{"compound": "rhombohedral Ge3Si11", "space_group": "R3m", "system": "-1% axial strain in the [0001] direction", "method": "revTPSS", "remark": "doubtful: the gap is so narrow that the bands may be inverted", "directionally averaged hole effective mass (harmonic mean) [m₀]": 0.203}
{"compound": "hexagonal Ga2AlN3", "space_group": "P63mc", "method": "DFT-PBE", "directionally averaged hole effective mass (harmonic mean) [m₀]": 0.558}
{"compound": "monoclinic GeSn2N4", "space_group": "P21/m", "system": "+2% (001) biaxial strain", "method": "DFT-PBE", "remark": "doubtful: the gap is so narrow that the bands may be inverted", "directionally averaged hole effective mass (harmonic mean) [m₀]": 2.215}
{"compound": "Li2SrSnS4", "space_group": "I-42m", "system": "+2.4% uniaxial strain along [100]", "method": "DFT-r2SCAN", "directionally averaged hole effective mass (harmonic mean) [m₀]": 0.848, "energy difference ΔE with respect to the unstrained lattice [meV atom⁻¹]": 2.598, "uniaxial stress (+ tensile, − compressive) [GPa]": 1.542}
{"compound": "monoclinic ScGa2In3N6", "space_group": "C2/m", "system": "+1% axial strain in the [001] direction", "method": "DFT-r2SCAN", "directionally averaged hole effective mass (harmonic mean) [m₀]": 0.610, "energy difference ΔE with respect to the unstrained lattice [meV atom⁻¹]": 1.056, "uniaxial stress (+ tensile, − compressive) [GPa]": 3.099}
{"compound": "tetragonal aluminium phosphate", "space_group": "I-4", "system": "-1.2% axial strain in the [110] direction", "method": "revPBE", "directionally averaged hole effective mass (harmonic mean) [m₀]": 4.307}
{"compound": "hexagonal Mo2Se3Te", "space_group": "P-6m2", "system": "P3m1 site ordering, fraction of unlike pairs = 15%", "method": "PBE+D3(BJ)", "remark": "doubtful: the gap is so narrow that the bands may be inverted", "directionally averaged hole effective mass (harmonic mean) [m₀]": 1.103}
{"compound": "monoclinic InGaAlP3", "space_group": "Cm", "system": "(100)-plane biaxial strain: +1.6%, cell clamped out of plane", "method": "DFT-r2SCAN", "directionally averaged hole effective mass (harmonic mean) [m₀]": 0.266, "energy difference ΔE with respect to the unstrained lattice [meV atom⁻¹]": 6.613, "mean in-plane stress σ_∥ (positive = tensile) [GPa]": 2.974}
{"compound": "monoclinic GaAl7As4Sb4", "space_group": "Cm", "system": "-1.5% (100) biaxial strain", "method": "DFT-PBEsol", "directionally averaged hole effective mass (harmonic mean) [m₀]": 0.205, "energy difference ΔE with respect to the unstrained lattice [meV atom⁻¹]": 5.141, "mean in-plane stress σ_∥ (positive = tensile) [GPa]": -2.135}
{"compound": "trigonal Mg2ZnO3", "space_group": "P-3m1", "system": "(0001)-plane biaxial strain: +3%, cell clamped out of plane", "method": "DFT (LDA)", "directionally averaged hole effective mass (harmonic mean) [m₀]": 1.109, "energy difference ΔE with respect to the unstrained lattice [meV atom⁻¹]": 21.53, "mean in-plane stress σ_∥ (positive = tensile) [GPa]": 11.89}
{"compound": "monoclinic GaAlO3", "space_group": "Cm", "system": "(001)-plane biaxial strain: +2%, cell clamped out of plane", "method": "PBE+D3(BJ)", "remark": "doubtful", "directionally averaged hole effective mass (harmonic mean) [m₀]": 4.568}
{"compound": "rhombohedral ZnPtF6", "space_group": "R-3", "system": "+1% axial strain in the [11-20] direction", "method": "DFT-PBEsol", "remark": "doubtful", "directionally averaged hole effective mass (harmonic mean) [m₀]": 3.167}
{"compound": "trigonal Mo4S5Se3", "space_group": "P3m1", "method": "SCAN", "directionally averaged hole effective mass (harmonic mean) [m₀]": 0.911}
{"compound": "monoclinic soda ash", "space_group": "C2/m", "system": "+3.6% (100) biaxial strain", "method": "DFT-PBE", "remark": "doubtful", "directionally averaged hole effective mass (harmonic mean) [m₀]": 3.210}
{"compound": "orthorhombic Sr2ScNbO6", "space_group": "Amm2", "method": "DFT-PBEsol", "remark": "doubtful", "directionally averaged hole effective mass (harmonic mean) [m₀]": 1.465}
{"compound": "Cs5RbI6", "space_group": "P2/m", "method": "WC", "remark": "doubtful", "directionally averaged hole effective mass (harmonic mean) [m₀]": 0.858}
{"compound": "Ba2ZrTiO6", "space_group": "Pmm2", "system": "-0.75% uniaxial strain along [001]", "method": "DFT-r2SCAN", "remark": "doubtful", "directionally averaged hole effective mass (harmonic mean) [m₀]": 1.319}
{"compound": "Cu2InGaO4", "space_group": "C2/m", "method": "r2SCAN+D3(BJ)-ATM", "remark": "doubtful", "directionally averaged hole effective mass (harmonic mean) [m₀]": 2.909}
{"compound": "Zr4S5Se3", "system": "freestanding sheet", "method": "GFN1-xTB (tight binding)", "directionally averaged hole effective mass (harmonic mean) [m₀]": 0.561}
{"compound": "CuPt-ordered Ga2PAs", "space_group": "R3m", "method": "rSCAN", "directionally averaged hole effective mass (harmonic mean) [m₀]": 0.168}
{"compound": "trigonal Cd2Zn2S3Se", "space_group": "P3m1", "method": "DFT-r2SCAN", "directionally averaged hole effective mass (harmonic mean) [m₀]": 0.445}
{"compound": "hexagonal CsNiI3", "space_group": "P63/mmc", "method": "DFT-PBE", "directionally averaged hole effective mass (harmonic mean) [m₀]": 2.680, "maximum local spin moment [μB]": 1.241}
{"compound": "monoclinic PtP2SnSe6", "space_group": "C2", "system": "-0.5% axial strain in the [001] direction", "method": "rev-vdW-DF2", "directionally averaged hole effective mass (harmonic mean) [m₀]": 1.849, "energy difference ΔE with respect to the unstrained lattice [meV atom⁻¹]": 0.082, "uniaxial stress (+ tensile, − compressive) [GPa]": -0.138}
{"compound": "Ge3Si3N8", "space_group": "P-6", "system": "+3% uniaxial strain along [0001], other dimensions held", "method": "DFT-PBEsol", "directionally averaged hole effective mass (harmonic mean) [m₀]": 1.198, "uniaxial stress (+ tensile, − compressive) [GPa]": 12.94}